## CoNiPt2 (Pmmm, #47)
r²SCAN results
density of states within about 0.2 eV of the Fermi level: 0.964 states/eV per atom
mean Fermi velocity: 3.413 10⁵ m/s
spin polarisation near the Fermi level: -66.03 %
largest spin moment on one atom: 2.210 μB

## Ag4Cs3KTe8Ti2 (Amm2, #38)
PET-OMat-S+D3(BJ) (machine-learned potential) results
formation energy: -0.68 eV per atom

## MoO3-II (P21/m)
vdW-DF2 results
remark: doubtful
electron effective mass: 1.01 electron masses

## Sb2Se2Te, Si-for-Sb substitution (next to 6 Se) in a sheet, under -1.6% of biaxial strain in its plane, 25% Si
PBEsol results
remark: doubtful
work function: 5.02 eV